Calculated properties

Calculations on the Sc_Hf–Cu_i complex in monoclinic HfO2 (charge +1, spin 1/2, about C1 symmetry, nucleus: Hf with 7 O at 2.04 to 2.27 Å, 3.76 Å from the atom with the most spin) with PBEsol on HSE06 geometries (remark: hardly checked against measurements for such a metal; the isotropic part lacks core polarization) yield an isotropic component of the ¹⁷⁷Hf hyperfine tensor of 2.91 MHz and a ¹⁷⁷Hf anisotropic hyperfine parameter b (A∥ = a + 2b) of 0.94 MHz.
Calculations on the Al_Zr–W_Hf complex in ordered Hf0.5Zr0.5O2 (Pc, #7) (polar orthorhombic phase, Hf and Zr in alternate (001) planes, charge -2, spin 3/2, about C1 symmetry, nucleus: Hf with 7 O at 2.05 to 2.23 Å, 3.44 Å from the atom with the most spin) with PBEsol on HSE06 geometries (remark: hardly checked against measurements for such a metal; the isotropic part lacks core polarization) yield an isotropic component of the ¹⁷⁷Hf hyperfine tensor of 7.28 MHz and a ¹⁷⁷Hf anisotropic hyperfine parameter b (A∥ = a + 2b) of 0.25 MHz.